First-principles data

[DD-RSH-CAM] 3C-SiC (space group F-43m), Li on Si's site: d_min(Li–C), q = -2 = 2.00 angstrom, distance of the Li atom from the lattice site, charge -2 = 0.09 angstrom, d_min(Li–C), q = -3 = 2.03 angstrom, distance of the Li atom from the lattice site, charge -3 = 0.01 angstrom